DFT results

3C-SiC (F-43m) with P on 6.25% of the Si sites (3.0×10²¹ cm⁻³) (periodic array of neutral dopants, at the undoped r2SCAN lattice, no spin-orbit coupling) was studied in HSE06 on r²SCAN geometries (remark: this method missed its lab check), where its calculated shift in band-gap energy when the undoped host is given as many electrons, balanced by a uniform positive background charge equals -0.108 eV, its m*_opt (undoped host + jellium, same electron concentration) equals 0.392 m₀ and its Drude plasma frequency of the pristine host with the same electron concentration and a uniform compensating background equals 3.26 eV.
Within r²SCAN+rVV10, an inhibitor layer of bis(dimethylamino)dimethylsilane (bound by SiMe2(NMe2)2 → SiC4H12N* + C2H6N*) on TiN (100), bare (1.78 nm² cell, 0.6 molecules per nm²) is found to have a mean Si-N bond length to the surface of 1.73 Å, a mean N-Ti bond length to the surface of 2.34 Å, an average total Bader charge of the largest chemisorbed fragment of a molecule of 0.75 e and an inhibitor-induced change in the dipole moment of the cell, relative to the uninhibited surface, positive if its positive end points away from the surface of 0.24 e Å.
the gas-phase reaction CH3CH2OH + SiF(OSiH3)3 → HF + Si(OSiH3)3(OCH2CH3) (second reactant: a molecular model of a fluoride; surface modeled: silica) was studied in PBE0-D3(BJ)//ωB97X-D3(BJ) (remark: not checked against measurements), where its reaction enthalpy ΔHr (298 K) equals 31.1 kJ/mol.
Within DFT-HSE06, interstitial O atom in the vicinity of the a-HfO₂/a-InGaZnO₄ interface (0.5 Å into the amorphous HfO2 from interface 1, bonded to 1 O + 1 Zn at charge +2, bonded to 1 Hf + 1 In + 1 Zn at charge -2) (remark: one site in one model; a broken-symmetry spin state; its depth differs with its charge) is found to have a total spin magnetisation in charge state +2 of 0.00 μB, a nearest-neighbor distance of the O atom, to O, charge state +2 of 1.285 Å, an intrinsic atomic orbital (IAO) partial charge of O in charge state +2 of -0.24 e and a Hirshfeld spin population of the most spin-polarized atom, O, charge state +2 of 0.75 μB.
the reaction 7/2 RhSi(s) + [RhCl(PF3)2]2(g) → 7/3 Rh2P(s) + 5/6 RhP2(s) + 1/2 SiCl4(g) + 3 SiF4(g) was studied in RPBE//rev-vdW-DF2 (remark: this method missed its lab check, putting depositions too far uphill), where its reaction energy without zero-point or thermal corrections equals -10.00 eV, its ΔG_rxn (200 °C, each gas at 1 bar) equals -11.65 eV, its ΔG_rxn (300 °C, each gas at 1 bar) equals -11.95 eV and its ΔG_rxn (400 °C, each gas at 1 bar) equals -12.25 eV.
A surface Al atom (bonded to 6 Ru and 2 Al, and to O of the adsorbate; 0.1 Å above the adsorbate-free surface's top heavy atom) beside intact adsorbed HCOOH on bare RuAl(110) (coverage 1.00 per nm²) was studied in PBEsol ΔSCF on r²SCAN+rVV10 geometries (remark: its lab check passed, but had no case like this; its calibration, in a metal, may not carry over; at best metastable, as a reacted form is lower), where its Al 2p3/2 core-level binding energy (CLBE, Fermi-level reference, aligned to one measured peak) equals 72.32 eV.
tetragonal (P42/nmc) HfO₂ co-doped with Al on 3.12% and Gd on 3.12% of the cation sites, with compensating vacancies on 1.56% of the O sites (stress-free, one quasi-random Hf30AlGdO63 cell) was studied in DFT-HSE06 (remark: not checked against measurements; the tetragonal cell is distorted, and is tetragonal only on average), where its orientationally averaged ε∞ equals 4.32.
Within HSE06 on r²SCAN geometries, an O atom (neighbours Ga at 1.86 Å (which has 4 O), Ga at 1.86 Å (3 O), Ga at 1.90 Å (4 O); 3.14 Å from the defect) at an O vacancy holding one H (charge 0; as H on metal; the missing O was bonded to 3 Ga; nearest metals Ga at 1.6 Å, Ga at 1.8 Å, Ga at 2.0 Å, Ga at 3.2 Å and Ga at 3.4 Å) in amorphous Ga2O3 (remark: a learned potential made the glass; this form is never the stable one in HSE06) is found to have a s-projected atomic spin population (PAW sphere) of 0.007 electrons and an atomic p spin population (PAW sphere) of 0.038 electrons.
Within DLPNO-CCSD(T)/CBS//B3LYP-D4 plus ωB97M-V/SMD solvation, the aqueous reaction SiF₃-NHSiH₃ + HF + H₃O⁺ (Si–N cleavage, silicon nitride cluster model) (3 further explicit waters, etchant at 1 mol/L, its parts already together, associative path) (remark: this method missed its lab check; rough, as its top isn't a saddle; ωB97M-V's Si-N barriers are far below those from measured etch rates) is found to have a Δ‡G at 25 °C (greatest increase from the reactants or any preceding local minimum, counting those off the path) of 43.8 kJ/mol and a log10 of the Eyring rate constant per bond (s⁻¹) at 25 °C and 1 M preassociated etchant of 5.1.
Within r²SCAN+rVV10, Ca/Ge co-doped zinc-blende AlN (8.33% Ca and 8.33% Ge, as fractions of cation sites) (stress-free, one quasi-random Al40Ca4Ge4N48 cell) (remark: not checked against measurements) is found to have a unit-cell edge length a of 4.439 Å.
gaseous GaFI (name: fluoroiodogallium) was studied in PBE0-D3(BJ)//ωB97X-D3(BJ) (remark: not checked against measurements), where its ionisation energy (vertical) equals 9.06 eV, its AIE equals 8.16 eV and its EA (adiabatic) equals 2.98 eV.
The reaction C4H12NSi* + H2O → C4H13NOSi + H* at a full inhibitor layer of bis(dimethylamino)dimethylsilane (bound by SiMe2(NMe2)2 + H* → SiC4H12N* + C2H7N; 2.1 per nm²) on amorphous SiO2 with 4.1 OH per nm² (1.45 nm² cell, gas at 10 Pa) was studied in transition-state theory on r²SCAN+rVV10 (remark: this method missed its lab check on layers' densities and losses; one patch of a glass that a learned potential made; the slab has a lower form), where its activation energy for reaction out of the adsorbed state from the Arrhenius equation at 250 °C equals 1.62 eV, its base-10 logarithm of the Arrhenius A factor for reaction from the adsorbed precursor state in s⁻¹ at 250 °C equals 12.3, its log10 of the first-order rate constant for reaction of the adsorbed species, in s⁻¹, at 250 °C equals -3.2, its log10(k_−1/s⁻¹) for the reverse step at 250 °C equals 0.9 and its decadic logarithm of the reaction probability per incident molecule at 250 °C equals -14.0.